Calculated properties

triclinic SnBi2CaO8 (P-1, #2) by r2SCAN => mass per unit volume 7.15 g/cm³, cohesive energy 4.26 eV/atom
tetragonal BeAu5VSb3 (P4/m, #83) by r²SCAN+rVV10 => largest atomic magnetic moment 2.06 μ_B, Js 0.00 T, magnitude of the spin polarisation P at the Fermi energy 0.00 %, min(E_non-FM) − EFM -133 meV per magnetic atom
Y4B (P2/m) by r2SCAN (remark: the magnetic order is undecided) => largest atomic magnetic moment 0.40 μ_B, Js 0.00 T, magnitude of the spin polarisation P at the Fermi energy 0.00 %, min(E_non-FM) − EFM -1 meV per magnetic atom
orthorhombic GaCu2NiP4 (Pmn21, #31) by r²SCAN+rVV10 => calculated bandgap energy 0.00 eV
Co3Cu5 (P4/nmm) by PBEsol+DMFT at 600 K with a fixed double counting, paramagnetic => paramagnetic DMFT band gap 0.0 eV, mass enhancement m*/m from DFT+DMFT 2.13, DMFT electronic specific heat coefficient per formula unit 56.1 mJ/(mol K²), maximum instantaneous local moment along a single axis (DMFT) 1.64 μ_B, DMFT long-time local moment along one axis in the paramagnetic state, maximum over sites 0.91 μ_B
rhombohedral VSiO3 (R-3, #148), double counting: following, bands: r2scan, kelvin: 600 by r²SCAN+DMFT at 600 K => magnetic-ion PDOS normalized to the total DOS at the poorer DMFT gap edge (0 when the gap is absent or determined by a wide band) 93 %
monoclinic InErCs2Br6 (C2/c, #15) by r²SCAN+rVV10 => mass per unit volume 4.62 g/cm³, decomposition energy ΔEd (compound minus competing phases) 18 meV atom⁻¹
ZrVTe4 (I4/mmm) by r²SCAN+rVV10 => mass per unit volume 6.81 g/cm³, decomposition energy ΔEd (compound minus competing phases) 303 meV atom⁻¹, cohesive energy 3.99 eV/atom, density of states at the Fermi level 0.43 per eV per atom
monoclinic Ru4Nb5B (C2/m, #12) by r2SCAN => ΔEf -0.27 eV/atom
monoclinic HfFeMnN3 (Cm, #8) by r2SCAN => mass per unit volume 7.72 g/cm³, decomposition energy ΔEd (compound minus competing phases) 45 meV atom⁻¹, cohesive energy 5.69 eV/atom
Ti3P-type Ta3Si by r2SCAN => ΔEf -0.48 eV/atom; vs expt.: formation enthalpy -37 kcal/mol, or -0.401 eV/atom (298 K)
orthorhombic CmCoAl (Imma, #74) by r2SCAN => ΔEf -0.28 eV/atom
hexagonal Zr2LiS3 (P6322, #182), no spin by r2SCAN => calculated bandgap energy 0.00 eV
MnFe2IrO6 (I212121) by r²SCAN+U => V/N 10.7 A^3/atom
rhombohedral Fe6Mn2Ta (R-3, #148), (2-1-13) surface by r2SCAN => electron work function 4.51 eV
orthorhombic SnSi5 (Cmce, #64) by r2SCAN => mass per unit volume 3.34 g/cm³, decomposition energy ΔEd (compound minus competing phases) 61 meV atom⁻¹, cohesive energy 4.37 eV/atom, density of states at the Fermi level 0.10 per eV per atom